DFT results

tetragonal rutile stannic oxide, complex of a Ta dopant on a Sn site and a Zn dopant on a Sn site, charge 0, spin 1/2, about Cs symmetry, nucleus: Sn with 6 O at 2.01 to 2.08 Å, 4.7 Å from the atom with the most spin by PBEsol on HSE06 geometries (remark: the isotropic part lacks core polarization) => Fermi contact term of the ¹¹⁹Sn hyperfine interaction 32.7 MHz, anisotropic part (A∥ − a)/2 of the ¹¹⁹Sn hyperfine interaction 0.39 MHz